Computed values

Calculations on the reaction of adsorbed MoCl₄ with adsorbed Si to form adsorbed MoCl₃ and adsorbed SiCl on the Si-terminated (110) facet of Mo₃Si with RPBE//rev-vdW-DF2 yield an activation energy relative to the separately adsorbed reactants of 0.41 eV.
With r2SCAN, we obtain for an Sc atom dissolved interstitially in amorphous Si₃N₄ (charge state +1, EF at midgap, averaged over the lowest-energy site of each cell) (remark: not checked against measurements; a learned potential made the glass; the guest binds to a flaw of the glass in some cells; the glass settled further in some cells) a solution energy relative to bulk Sc of -1.94 eV and an E_sol (ref. free Sc atom) of -5.95 eV.
With r2SCAN+rVV10 in VASP, we obtain for EtOH adsorbed on Si(100)-(2×1), with one OH and one H on each dimer, and every OH on the same side of the row (molecular adsorption, coverage 0.85 nm⁻²) (remark: not checked against measurements) an adsorption energy, negative when adsorption is favourable of -0.82 eV.
With ωB97X-D3(BJ), we obtain for the exchange reaction MoO₂F₂(g) + Al(CH₃)₂Cl(g) → MoO₂ClF(g) + Al(CH₃)₂F(g) a r(Mo–F) of the reacting bond in the first reactant of 1.84 angstrom, a BO_Mayer(Mo–F) of the reacting bond in reactant 1 of 0.82, a net charge on the Mo atom in reactant 1 by Hirshfeld partitioning of 1.10 e, a bond distance d(Al–Cl) (reactant 2, reacting bond) of 2.11 angstrom, a Mayer bond order of the second reactant's reacting aluminum–chlorine bond of 1.14 and a Hirshfeld atomic charge q(Al) in the second reactant of 0.58 e.